DFT results

monoclinic Dy2O3 in C2/m, neutral O vacancy, site 2a at 0 0 0, O-rich | r2SCAN | formation energy: 6.86 eV
CsCl-type YCd, (111)-oriented surface, outermost layer Y, subsurface Cd | r2SCAN | work function: 2.61 eV